{"compound": "CuAlS2(110) (I-42d)/In4Sn3O12(001) (P-1) stack", "method": "r2SCAN+rVV10 with HSE06 band edges", "valence band offset E_v(CuAlS2) − E_v(In4Sn3O12) [eV]": 2.31, "conduction band offset E_c(CuAlS2) − E_c(In4Sn3O12) [eV]": 2.66}
{"compound": "R-3m Bi2Te2Se(0001) on P63/mmc WSe2(0001)", "method": "r2SCAN+rVV10 with HSE06 band edges", "valence band offset E_v(Bi2Te2Se) − E_v(WSe2) [eV]": -0.302, "conduction band offset E_c(Bi2Te2Se) − E_c(WSe2) [eV]": -1.42}
{"compound": "FeF2(001) (P4_2/mnm)/HgCdTe2(001) (P-4m2) [zincblende (100)] stack", "method": "r2SCAN+rVV10 with HSE06 band edges", "valence band offset E_v(FeF2) − E_v(HgCdTe2) [eV]": -0.666, "conduction band offset E_c(FeF2) − E_c(HgCdTe2) [eV]": 2.61}
{"compound": "P213 RuSi(100) on P42/mnm SnO2(100), fit 2", "method": "r2SCAN+rVV10 with HSE06 band edges", "valence band offset E_v(RuSi) − E_v(SnO2) [eV]": 3.17, "conduction band offset E_c(RuSi) − E_c(SnO2) [eV]": 1.02}
{"compound": "AlInP2(001) (P-4m2) [zincblende (100)]/GaAs(100) (F-43m) stack, coincidence cell 2", "method": "r2SCAN+rVV10 with HSE06 band edges", "valence band offset E_v(AlInP2) − E_v(GaAs) [eV]": -0.708, "conduction band offset E_c(AlInP2) − E_c(GaAs) [eV]": 0.173, "measured": "the interface of GaAs with In0.5Al0.5P: valence band offset = 0.62 eV (GaAs's edge is the higher), conduction band offset = 0.31 eV (In0.5Al0.5P's edge is the higher)"}
{"compound": "CsGeI3(11-20) (R3m)/BaSnO3(100) (Pm-3m) stack, coincidence cell 2", "method": "r2SCAN+rVV10 with HSE06 band edges", "valence band offset E_v(CsGeI3) − E_v(BaSnO3) [eV]": 1.99, "conduction band offset E_c(CsGeI3) − E_c(BaSnO3) [eV]": 0.478}
{"compound": "AlGaN2(100) (Pmc2_1) [wurtzite (11-20)]/MgNb2O6(100) (Pbcn) stack", "method": "r2SCAN+rVV10 with HSE06 band edges", "valence band offset E_v(AlGaN2) − E_v(MgNb2O6) [eV]": 2.79, "conduction band offset E_c(AlGaN2) − E_c(MgNb2O6) [eV]": 1.99}
{"compound": "Bi2Se3(0001) (R-3m)/Cu2MgSiS4(010) (Pmn2_1) stack", "method": "r2SCAN+rVV10 with HSE06 band edges", "valence band offset E_v(Bi2Se3) − E_v(Cu2MgSiS4) [eV]": 0.185, "conduction band offset E_c(Bi2Se3) − E_c(Cu2MgSiS4) [eV]": -2.70}
{"compound": "CsF(100) (Fm-3m)/MoSe2(0001) (P6_3/mmc) stack", "method": "r2SCAN+rVV10 with HSE06 band edges", "valence band offset E_v(CsF) − E_v(MoSe2) [eV]": -1.49, "conduction band offset E_c(CsF) − E_c(MoSe2) [eV]": 4.45}
{"compound": "GaP(110) (F-43m)/Rb2PtC2(10-10) (P-3m1) stack", "method": "r2SCAN+rVV10 with HSE06 band edges", "valence band offset E_v(GaP) − E_v(Rb2PtC2) [eV]": -1.56, "conduction band offset E_c(GaP) − E_c(Rb2PtC2) [eV]": -0.840}
{"compound": "CaCN2(01-12) (R-3m)/Ba2ZnN2(001) (I4/mmm) stack", "method": "r2SCAN+rVV10 with HSE06 band edges", "valence band offset E_v(CaCN2) − E_v(Ba2ZnN2) [eV]": -2.92, "conduction band offset E_c(CaCN2) − E_c(Ba2ZnN2) [eV]": 0.748}
{"compound": "I-42d CuAlSe2(110) on Fd-3m Ge(110)", "method": "r2SCAN+rVV10 with HSE06 band edges", "valence band offset E_v(CuAlSe2) − E_v(Ge) [eV]": -1.34, "conduction band offset E_c(CuAlSe2) − E_c(Ge) [eV]": 0.296}
{"compound": "Sr3As4(010) (Fdd2)/MoTe2(0001) (P6_3/mmc) stack", "method": "r2SCAN+rVV10 with HSE06 band edges", "valence band offset E_v(Sr3As4) − E_v(MoTe2) [eV]": 0.596, "conduction band offset E_c(Sr3As4) − E_c(MoTe2) [eV]": 0.518}
{"compound": "La3TaO7(100) (Cmcm)/Cu2ZnSnS4(001) (I-4) stack", "method": "r2SCAN+rVV10 with HSE06 band edges", "valence band offset E_v(La3TaO7) − E_v(Cu2ZnSnS4) [eV]": -1.80, "conduction band offset E_c(La3TaO7) − E_c(Cu2ZnSnS4) [eV]": 1.80}
{"compound": "ZrO2(100) (P4_2/nmc)/CuBS2(101) (I-42d) stack, coincidence cell 2", "method": "r2SCAN+rVV10 with HSE06 band edges", "valence band offset E_v(ZrO2) − E_v(CuBS2) [eV]": -3.23, "conduction band offset E_c(ZrO2) − E_c(CuBS2) [eV]": -0.270}
{"compound": "SrMg2N2(0001) (P-3m1)/SiO2(101) (P4_12_12) stack, coincidence cell 2", "method": "r2SCAN+rVV10 with HSE06 band edges", "valence band offset E_v(SrMg2N2) − E_v(SiO2) [eV]": 3.35, "conduction band offset E_c(SrMg2N2) − E_c(SiO2) [eV]": -1.26}